Formula  Case  Theory  Remark  ΔE_mix vs. isostructural 2D Pt3SeS5 and 2D Pd3SeS5 [meV per atom]
Pt2PdSeS5  free-standing 2D crystal  PET-OMAD-S+D3(BJ) (machine-learned potential)  doubtful: the cell and its end members may not have kept one structure  -2.781